Computed values

DFT-PBEsol predicts that Br16 Ca3 Ge3 Na6 Se2 (P1) (far pair) has a pair interaction energy (negative = attractive) of -0.437 eV. DFT-PBEsol gives Al2 Ga19 Ir6 Sc3 (C2) (close pair) (remark: doubtful: the cells may differ in a second way, such as a distortion that only some of them made, so their differences needn't come from the stated change) a pair interaction energy (negative = attractive) of -0.305 eV. DFT-PBEsol predicts that C4 Mg7 Pd1 (Amm2) (middle pair) has a pair interaction energy (negative = attractive) of -0.655 eV. N12 predicts that Ga5 Ge1 Hf6 Ta4 (C2/m) (close pair) (remark: doubtful: it includes the strain energy of another functional's geometry) has a pair interaction energy (negative = attractive) of 0.025 eV.